Simulation summary

Compound & Space group & Case & Functional & Result & experiment \\
\hline
IrPdO4 & Cmmm & +1.5% biaxial strain in the (001) plane & r2SCAN & lowest optical phonon at the zone centre (negative if imaginary) -63.92 cm⁻¹ & - \\
rhombohedral Hf1 Hg1 N2 & #166 & - & PET-OMat-S (machine-learned potential) & lowest optical phonon at the zone centre (negative if imaginary) 65.79 cm⁻¹ & - \\
tetragonal Ba2 Hf1 S2 Se2 & #139 & +1.2% (001) biaxial strain & PBEsol & lowest optical phonon at the zone centre (negative if imaginary) 52.80 cm⁻¹ & - \\
tetragonal Cu1 Ta2 W2 & #139 & - & EAM (force field) & lowest optical phonon at the zone centre (negative if imaginary) 93.35 cm⁻¹ & - \\
HfTiGe4 & Amm2 & -1.2% biaxial strain in the (001) plane & PET-OMat-S (machine-learned potential) & lowest optical phonon at the zone centre (negative if imaginary) 86.96 cm⁻¹ & - \\
YAgSe2 & P-3m1 & - & PET-OMAD-S+D3(BJ) (machine-learned potential) & lowest optical phonon at the zone centre (negative if imaginary) 66.32 cm⁻¹ & - \\
Nb2Pt3 & I4/mmm & - & HSE06 & lowest optical phonon at the zone centre (negative if imaginary) 34.06 cm⁻¹ & - \\
tetragonal Ag1 Hf2 N1 Zr1 & #123 & - & PET-OMat-S (machine-learned potential) & lowest optical phonon at the zone centre (negative if imaginary) 103.6 cm⁻¹ & - \\
alpha-B & R-3m & +2.4% biaxial strain in the (0001) plane & PBEsol & lowest optical phonon at the zone centre (negative if imaginary) 482.8 cm⁻¹; mean electronic relative permittivity 9.443; long-wavelength refractive index (mean over directions) 3.073; birefringence (extraordinary less ordinary index) -0.446 & unstrained B (beta-rhombohedral, R-3m): electronic permittivity 8.4 (polycrystal, short-wavelength side of the 21 um absorption band); unstrained B (phase not stated): refractive index 3.2 (at 1000 nm) \\
cubic Cd1 Pd3 & #221 & - & PET-MAD-S 1.6 (machine-learned potential) & lowest optical phonon at the zone centre (negative if imaginary) 132.2 cm⁻¹ & - \\
hexagonal C2 Sb1 V4 Zn1 & #187 & - & SevenNet-0 (machine-learned potential) & lowest optical phonon at the zone centre (negative if imaginary) 65.04 cm⁻¹ & - \\
tetragonal Ag1 K1 Li1 Te4 V1 & #82 & using the KNaLiVTe4 cell parameters & r2SCAN & lowest optical phonon at the zone centre (negative if imaginary) 35.13 cm⁻¹ & - \\